DFT results

Mo (110), bare, tetrakis(dimethylamido)hafnium adsorbed on a full inhibitor layer of 3-hexyne (bound by hexyne → C6H9* + ½ H2; 3.3 per nm²), 1.54 nm² cell by optB88-vdW//r2SCAN+rVV10 (remark: not checked against measurements) -> molecular adsorption energy (negative if bound) -0.91 eV
O vacancy with added N near the interface of monoclinic HfO2(001) on amorphous SiO2, 0.2 Å into the monoclinic HfO2 from interface 1 by TASK (remark: one site in one model; a metastable level in HSE06; the same calculation in HSE06 missed its lab check) -> transition level above valence band of monoclinic HfO2 (0/-1) 1.56 eV
gas-phase dissociative electron attachment e⁻ + GaMe(NH2) → Ga(NH2) + CH3⁻ by B2GP-PLYP-D3(BJ)//ωB97X-D3(BJ) (remark: not checked against measurements) -> thermochemical threshold energy at 0 K 1.13 eV
BaTiO₃ with the perovskite structure, (001) film clamped to the lattice of SrMoO3, space group Cm by DFT (PBEsol) (remark: not checked against measurements) -> lowest zone-center optical phonon (20-atom cell, no LO-TO splitting) 102 cm-1, highest zone-center optical phonon (20-atom cell, no LO-TO splitting) 772 cm-1
surface dissociation step Rh(C₂H₅)F₃* + * → Rh(C₂H₅)F₂* + F* on Al/Rh-terminated RhAl(110) by optB88-vdW//rev-vdW-DF2 (remark: this method puts whole depositions too far uphill) -> reaction energy (each species adsorbed separately) -0.07 eV
Ru(0001) with 1.0 F/nm² on the terrace, etch step *Ru + *F → RuF(g) (the Ru is an adatom, and takes F from the terrace), 1.01 nm² cell by rev-vdW-DF2//r2SCAN+rVV10 (remark: not checked against measurements; its electronic state is in doubt; the saddle may be that of another motion) -> activation barrier 0.16 eV, reverse barrier (from the adsorbed products) 0.00 eV
rutile TiO₂ with 1 Ti replaced by Be and 2 by Ta in a supercell of 8 formula units, lowest arrangement found, stress-free, space group Cm, the ideal rutile cell's axes a ≤ b by DFT (LDA) (remark: the same calculation in r2SCAN+rVV10 missed its lab check; the rutile cell is partly reconstructed; the cell is polar, so this may be a frozen ferroelectric's response; undoped rutile TiO2 comes out much too soft) -> soft-mode frequency along a 86 cm-1, soft-mode frequency along b 112 cm-1, soft-mode frequency along c 206 cm-1, soft-mode share of the ionic permittivity along a 0.17, soft-mode share of the ionic permittivity along b 0.70, soft-mode share of the ionic permittivity along c 0.16
a shorted capacitor of tetragonal (P4mm) BaTiO3 (001) between Al(001) electrodes, 17 cation planes thick, ending in TiO2, fcc Al strained to fit the film, abrupt single-domain model by r2SCAN+rVV10 (remark: the same calculation in HSE06 missed its lab check; carriers spilled into the film in r2SCAN+rVV10, so barriers and fields reflect a pinned band edge, not the interface) -> electron barrier (interface that the polarization points away from) -0.22 eV, electron barrier (interface that the polarization points toward) -0.21 eV, hole barrier (interface that the polarization points away from) 2.43 eV, hole barrier (interface that the polarization points toward) 2.42 eV
N adatom on β-Si₃N₄(0001) bearing 6.0 OH and 6.0 NH groups per nm², coverage 0.67 per nm² by HSE06-D3//r2SCAN+rVV10 (remark: not checked against measurements; the surface is metastable, as it has a lower form; a bond of the surface opens) -> adsorption energy (negative if bound) -1.36 eV, adsorption energy (against half a free N2 molecule) 3.55 eV
clean TiN(100), reaction Ru(PhEt)(Et-chd) → Ru(PhEt)* + Et-chd* (Ru(PhEt)(Et-chd) = (1-ethyl-1,4-cyclohexadiene)(ethylbenzene)ruthenium) at a full inhibitor layer of aniline (bound by aniline → C6H6N* + ½ H2; 4.5 per nm²), less one molecule per cell,, 1.78 nm² cell, gas at 10 Pa by transition-state theory on rev-vdW-DF2//r2SCAN+rVV10 (remark: not checked against measurements; a higher saddle may lie on the way; from a constrained structure, not a true saddle; its electronic state is in doubt; with estimated vibrations) -> log10 of the rate constant of the reaction from the adsorbed state in s⁻¹ (250 °C) -11.8
gaseous As(NCO)3⁻, doublet, anion of: tris(isocyanato)arsine by ωB97X-D3(BJ) -> zero-point energy 1.050 eV
Lu₃Pd₄ [R-3, rhombohedral], r2SCAN structure by hybrid DFT (HSE06) -> mean Fermi velocity 5.90 ×10⁵ m/s
indium gallium oxide (amorphous, 1 In per 1 Ga), Ga atom (bonded to 4 O; 3.72 Å from the defect) at an O vacancy (charge 0; the missing O was bonded to 3 In; nearest metals In at 1.8 Å, In at 2.0 Å, In at 2.0 Å, Ga at 3.2 Å and In at 3.6 Å) by DFT (r2SCAN) (remark: such values missed their lab check; a learned potential made the glass) -> quadrupole coupling C_Q of ⁷¹Ga 18.5 MHz, field-gradient asymmetry η 0.28
sinoite (Si₂ON₂), Ir dopant on a Si site (Ir_{Si}) by DD-RSH-CAM (remark: spin-orbit coupling matters here, and is left out; less sure for a partly filled d or f shell; the host's gap may be too wide) -> transition level above valence band (+1/0) 2.65 eV, transition level below conduction band (+1/0) 5.46 eV, transition level above valence band (0/-1) 4.16 eV, transition level below conduction band (0/-1) 3.95 eV, transition level above valence band (-1/-2) 5.63 eV, transition level below conduction band (-1/-2) 2.47 eV
diamond cubic Si [Fd-3m], Tl on Si's site, charge 0, spin 1/2, about C3v symmetry, nucleus: Si with 4 Si at 2.35 to 2.36 Å, 3.71 Å from the atom with the most spin, mean of 3 alike by DD-PBE0 on HSE06 geometries (remark: probably depends on the cell's size) -> net spin on the atom (in its Voronoi cell) 0.028 electrons
a free-standing (110) film of 10 cation layers cut from rock salt (Fm-3m) MgO, 2×2 cell, with 1 × (O replaced by 2 Cl) on each face per 50 Å² cell by LDA on r2SCAN+rVV10 geometries (remark: not checked against measurements) -> surface energy (mean of both faces, relative to the crystal and free HCl and H2O at 0 K) 1.56 J/m2, energy relative to the bulk rock salt (Fm-3m) phase and free HCl and H2O at 0 K 241.1 meV per cation, energy change from the bare film (per O replaced by 2 Cl, taking up HCl and giving off H2O, negative if favorable) -3.071 eV, magnitude of the difference between its faces' vacuum levels 0.01 eV
BN [F-43m, cubic], Al interstitial defect (Alᵢ) by DD-RSH-CAM (remark: a lower state may be missing; the guest may have taken a host atom's site; not converged with the cell's size; this method missed its lab check) -> transition level above valence band (0/-1) 5.26 eV, transition level below conduction band (0/-1) 1.28 eV
reaction 2 Ni(acac)2(g) + SiHCl3(g) + 3 H2(g) → Ni2Si(s) + 4 CH3C(O)CHCCH2(g) + 3 HCl(g) + 4 H2O(g), acac: acetylacetonate by optB88-vdW//rev-vdW-DF2 (remark: this method missed its lab check, putting depositions too far uphill) -> electronic reaction energy 7.93 eV, reaction free energy with each gas at 1 bar (200 °C) 3.07 eV, reaction free energy with each gas at 1 bar (300 °C) 2.10 eV, reaction free energy with each gas at 1 bar (400 °C) 1.13 eV
indium zinc oxide (amorphous, 1 In per 1 Zn), Zn atom (bonded to 4 O and 1 H; to 4 O without the defect; 1.81 Å from the defect) at interstitial H (charge -1; as H on metal; nearest metals Zn at 1.7 Å, Zn at 1.8 Å, In at 2.8 Å, Zn at 2.9 Å and Zn at 3.1 Å) by DFT (r2SCAN) (remark: not checked against measurements; a learned potential made the glass; usually not the lowest form at this charge; without the cell's charged background, about 0.2 eV higher per unit of positive charge; with the core hole its sign may differ) -> initial-state Zn 1s binding-energy shift (relative to its element's mean in the defect-free film) -0.07 eV, initial-state Zn 1s binding-energy shift (relative to the same atom without the defect) 0.03 eV
low quartz (SiO₂), Cd dopant on a Si site (Cd_{Si}), in its lowest form at each charge by hybrid DFT (HSE06) (remark: a doubtful state; depends on the cell's size; not checked against measurements) -> lowest principal value of the elastic dipole (positive if it expands the crystal) (charge 0) -21.3 eV, middle principal value of the elastic dipole (positive if it expands the crystal) (charge 0) 1.6 eV, highest principal value of the elastic dipole (positive if it expands the crystal) (charge 0) 15.2 eV
anatase TiO2 with 2 Sr for Ti and 2 O vacancies in 8 formula units, lowest arrangement found, stress-free, space group P-1, the ideal anatase cell's axes a ≤ b, single domain at 0 K and fixed strain by r2SCAN+rVV10 with PBEsol's Born charges and ε∞ (remark: this method missed its lab check; the anatase cell is probably only metastable; the anatase cell is partly reconstructed) -> lowest principal static permittivity 11.7, middle principal static permittivity 14.8, highest principal static permittivity 17.9
Cl loss from HfHCl₃⁺ to give HfHCl₂⁺ in the gas phase by ωB97M-V//ωB97X-D3(BJ) (remark: not checked against measurements) -> dissociation energy at 0 K 2.25 eV
a-InGaZnO₄ obtained at a quenching rate of 3 K ps⁻¹, O atom (bonded to 1 In, 1 Ga and 2 Zn; 2.67 Å from the defect) at interstitial H (charge -1; as H on metal; nearest metals In at 1.8 Å, Zn at 1.9 Å, Zn at 2.1 Å, Zn at 2.3 Å and In at 3.2 Å) by LAK on r2SCAN geometries (remark: such values missed their lab check; a learned potential made the glass; usually not the lowest form at this charge; includes a lasting rearrangement of the glass) -> quadrupole coupling C_Q of ¹⁷O 1.65 MHz
bare Ge(100), with buckled dimers (p(2×2)), reaction SnCl4 → SnCl3* + Cl*, 1.28 nm² cell by optB88-vdW//r2SCAN+rVV10 (remark: not checked against measurements) -> reaction energy (from the separated reactants to the adsorbed products) -2.60 eV
gas-phase dissociative electron attachment e⁻ + SnCl2(OtBu) → SnCl2 + OtBu⁻ by ωB97M-V//ωB97X-D3(BJ) (remark: not checked against measurements) -> thermochemical threshold energy at 0 K -0.36 eV
Ca-doped polar orthorhombic ZrO₂ (Pca2₁) with Ca on 3.12% of cation sites and charge-compensating vacancies on 1.56% of O sites, clamped to the polar phase's (111) plane at +3% biaxial strain, in its own lowest orientation, one quasi-random Zr31CaO63 cell by DFT (LDA) (remark: not checked against measurements) -> energy relative to the polar Pca21 film 0.0 meV per formula unit
reaction NbH2Cp2* → NbH2(Cp)* + (Cp)* on Si-terminated NbSi2(10-12) by harmonic transition-state theory on rev-vdW-DF2 (remark: this method missed its lab check on barriers; the surface itself rearranges; a much lower path may exist; the saddle is mainly another motion than the bond's breaking) -> log10 of the backward rate constant in s⁻¹ (300 °C, per site at unit coverages) -12.0
solid Hf(C13H21)(C7H7) (C13H21 has SMILES CC(C)(C)c1cc[c-](C(C)(C)C)c1, C7H7 has SMILES C1=CC=C[CH-]C=C1), molecular crystal, space group P21/c, 4 formula units per primitive cell, hypothetical packing copied from the Zr analogue by rev-vdW-DF2 (remark: this method missed its lab check on differences between like compounds; this functional's sublimation energies depend on the pseudopotentials) -> static sublimation energy (no vibrations) 126.2 kJ/mol, sublimation enthalpy at 298 K (estimated as the static energy minus 2RT) 121.3 kJ/mol, energy to separate the crystal into unrelaxed molecules 128.2 kJ/mol, energy change of a free molecule on relaxing from its shape in the crystal -2.0 kJ/mol
solid Mo(C6H9N2O)2O2 (C6H9N2O has SMILES CC(C)([O-])n1cccn1), molecular crystal, space group Cc, 2 formula units per primitive cell by PBE0-D4//rev-vdW-DF2 (remark: the same calculation in rev-vdW-DF2 missed its lab check on differences between like compounds) -> static sublimation energy (no vibrations) 145.5 kJ/mol, sublimation enthalpy at 298 K (estimated as the static energy minus 2RT) 140.5 kJ/mol, D4 dispersion part of the static sublimation energy 117.5 kJ/mol
freestanding anatase (I41/amd) TiO₂ (100) slab with 8 cation layers, at -2% biaxial strain, bare by r2SCAN on r2SCAN+rVV10 geometries (remark: not checked against measurements) -> surface energy (mean of both faces, relative to the equally strained crystal) 0.74 J/m2, magnitude of the difference between its faces' vacuum levels 0.00 eV
process InHI₂(g) + e⁻ → InI₂(g) + H⁺(g) + 2e⁻ by CCSD(T)//ωB97X-D3(BJ) (remark: not checked against measurements) -> thermochemical threshold energy at 0 K 16.30 eV
Mo₃Si [Pm-3n, cubic], isolated 0.67 nm thick (100) slab, 5 atomic layers, both faces Mo/Si-terminated by PBEsol on rescaled r2SCAN geometries (remark: not checked against measurements) -> excess energy over the bulk crystal (0 K, surplus atoms referred to diamond Si) 0.701 eV/atom, excess energy per nominal surface area (0 K, surplus atoms referred to diamond Si) 2.62 J/m²